Simulation summary

LuIn₂GaO₆ (space group P6̄m2) | CAM-B3LYP | calculated band gap: 6.27 eV
Na₂ScBiS₄ (space group P2/m) | RS-DDH | calculated band gap: 2.88 eV
CsNaHgTe₂ (space group I4̄m2) | DFT-HSE06 | calculated band gap: 1.14 eV
Zn₂Si₂P₃Sb (space group C2) | DFT-HSE06 | calculated band gap: 1.58 eV
Cs₄Br₃I (space group Cmmm) | BEEF-vdW | calculated band gap: 3.90 eV
Mg₂Hg₄SeS₅ (space group Cm) | DFT-PBEsol | calculated band gap: 0.61 eV
ferruccite (NaBF₄), at 3 GPa | DFT-HSE06 | calculated band gap: 10.75 eV
TiNiSi₄ (space group P4/mmm), +1.6% biaxial strain in the (100) plane | DFT (LDA) | calculated band gap: 0.00 eV